PBEsol predicts that Na<sub>2</sub>LiMnF<sub>6</sub> (Fm-3m, No. 225) has a theoretical density of 3.192 g/cm3, an average nearest-neighbor distance of 2.080 Å, a unit-cell parameter a of 7.728 Å and a mean bond length between the Na site and its 12 nearest neighbours of 2.732 Å.